Formula	Case	Theory	Mean Bader charge on Nb atoms [e]	Mean Bader charge on Hf atoms [e]	Mean Bader charge on Ca atoms [e]	Mean Bader charge on O atoms [e]
antipolar o-HfO2 (Pbca) with 6.25% of cation sites occupied by Ca and 12.5% by Nb	stress-free, one quasi-random Hf26Nb4Ca2O64 cell	r2SCAN+rVV10	2.87	2.73	1.58	-1.34